According to r²SCAN, Rb2Pd2Pt (space group C2/m) has a density of 4.95 g cm⁻³, a formation energy with respect to competing phases of 55 meV atom⁻¹, a cohesion energy of 3.12 eV/atom and an electronic density of states at the Fermi level N(EF) of 0.36 per eV per atom.